Simulation summary

Calculations on ordered AlP0.5As0.5 (#115) with DFT-r2SCAN yield a volume per atom of 21.7 Å³/atom.